{"formula": "Ag", "sg": "Fm-3m", "case": "O interstitial at the 1/2⟨110⟩ edge dislocation, b = 1/2⟨110⟩, line direction ⟨112⟩, slip plane (111), defect spacing of 9.9 Å along the line", "xc": "DFT (PBEsol)", "dNN(O) at the dislocation core [Å]": 2.20, "Löwdin Q(O), core site [e]": -1.01, "distance of the lowest-energy site from the dislocation core centre [Å]": 6.4, "ΔV/V (Voronoi) of its most favorable site in the clean core [%]": 4.2}